Simulation summary

According to MS0, tetragonal NbNi4Al5 (101) (P4/mmm) (slab thickness = 8.4 Å) has an average DOS within approximately ±0.2 eV of the Fermi level of 0.553 states/eV per atom. According to DFT (r2SCAN), the (11-20) surface plane of rhombohedral tin carbide (SnC) (R-3m) (slab thickness = 3.5 Å) has an average DOS within approximately ±0.2 eV of the Fermi level of 0.514 states/eV per atom. According to DFT-PBEsol, monoclinic AuIn8Bi2 (001) (C2/m) (slab thickness = 14.5 Å) (remark: doubtful) has an average DOS within approximately ±0.2 eV of the Fermi level of 0.367 states/eV per atom. At the hybrid DFT (HSE06) level, a (010) film of Mg2CuNiGe2 (about 12 Å thick ({001} on the underlying tetragonal axes), with Zn for the outermost Mg) shows an average DOS within approximately ±0.2 eV of the Fermi level of 0.363 states/eV per atom. According to HSEsol, a (111) surface slab of SrTl3 (ca. 8 Å thick, outermost strontium exchanged for calcium) (remark: doubtful: the k-mesh, or the interpolation on it, may be too coarse) has an average DOS within approximately ±0.2 eV of the Fermi level of 0.629 states/eV per atom. At the MGGAC level, the (10-11) surface plane of hexagonal triiron aluminide (Fe3Al) (P63/mmc) (slab thickness = 9.0 Å) shows an average DOS within approximately ±0.2 eV of the Fermi level of 0.499 states/eV per atom, a spin polarisation of the electronic states near the Fermi level of -28.19 % and a highest spin magnetic moment among all atomic sites of 3.003 Bohr magnetons. According to HISS, tetragonal CrPd4 (110) (I4/m) (slab thickness = 4.3 Å) (remark: not the ground state) has an average DOS within approximately ±0.2 eV of the Fermi level of 0.229 states/eV per atom, a spin polarisation of the electronic states near the Fermi level of 46.00 % and a highest spin magnetic moment among all atomic sites of 3.633 Bohr magnetons. At the DFT (r2SCAN) level, the (010) surface of La2CoAg (P21/m) (4.5 Å film) (remark: doubtful) shows an average DOS within approximately ±0.2 eV of the Fermi level of 0.598 states/eV per atom. According to HSEsol, the (001) surface of Y3Te2S2 (C2/m) (21.5 Å film) has an average DOS within approximately ±0.2 eV of the Fermi level of 0.236 states/eV per atom. According to DFT-PBEsol, rhombohedral Pd2NiSn4 (R-3m) has an average DOS within approximately ±0.2 eV of the Fermi level of 0.371 states/eV per atom. According to optB86b-vdW, the (10-10) surface of TiCu3 (P63/mmc) (9.2 Å film) has an average DOS within approximately ±0.2 eV of the Fermi level of 0.731 states/eV per atom. At the r²SCAN+SOC level, orthorhombic TiV2Ir (Ama2) shows an average DOS within approximately ±0.2 eV of the Fermi level of 0.727 states/eV per atom. According to DFT-PBEsol, tetragonal LaRuIrP2 (100) (P4/nmm) (slab thickness = 4.2 Å) (remark: doubtful) has an average DOS within approximately ±0.2 eV of the Fermi level of 0.784 states/eV per atom. According to v2-sregTM, tetragonal Ti3Zn2Ga (101) (P4/mmm) (slab thickness = 8.1 Å) has an average DOS within approximately ±0.2 eV of the Fermi level of 1.347 states/eV per atom. At the DFT (LDA) level, hexagonal Mg2PtSn (0001) (P63/mmc) (slab thickness = 12.6 Å) (remark: doubtful) shows an average DOS within approximately ±0.2 eV of the Fermi level of 0.315 states/eV per atom. At the DFT (LDA) level, monoclinic Y4CoPd (001) (C2/c) (slab thickness = 7.6 Å) shows an average DOS within approximately ±0.2 eV of the Fermi level of 1.097 states/eV per atom. According to DFT (r2SCAN), tetragonal PdCuAsO (100) (P4/nmm) (slab thickness = 3.9 Å) (remark: doubtful) has an average DOS within approximately ±0.2 eV of the Fermi level of 0.277 states/eV per atom. At the DFT (r2SCAN) level, the (10-11) surface of HfCo6Si6 (P6/mmm) (11.0 Å film) shows an average DOS within approximately ±0.2 eV of the Fermi level of 0.528 states/eV per atom. According to DFT (r2SCAN), rhombohedral Y2BiTe (11-20) (R-3m) (slab thickness = 6.6 Å) has an average DOS within approximately ±0.2 eV of the Fermi level of 0.391 states/eV per atom. At the DFT-PBEsol level, orthorhombic AgSn2Se3 (Immm) shows an average DOS within approximately ±0.2 eV of the Fermi level of 0.342 states/eV per atom, a shear modulus (VRH average) of 23.70 GPa, a Young's modulus E in the Hill approximation of 63.52 GPa, a ν_VRH of 0.340, an isotropic aggregate V_P of 3.783 km s⁻¹ and an isotropic aggregate V_S of 1.862 km s⁻¹. According to DFT (LDA), orthorhombic OsOCl2 (Immm) has an average DOS within approximately ±0.2 eV of the Fermi level of 0.221 states/eV per atom and an average Fermi velocity of 8.086 10⁵ m/s. According to DFT (r2SCAN), cubic Y3Al (Pm-3m) has an average DOS within approximately ±0.2 eV of the Fermi level of 1.170 states/eV per atom and an average Fermi velocity of 3.154 10⁵ m/s. According to DFT (r2SCAN), hexagonal TiVC2 (P63/mmc) has an average DOS within approximately ±0.2 eV of the Fermi level of 0.647 states/eV per atom. At the DFT (LDA) level, the (10-10) surface plane of gold (Au) (slab thickness = 11.1 Å) (remark: doubtful) shows an average DOS within approximately ±0.2 eV of the Fermi level of 0.292 states/eV per atom.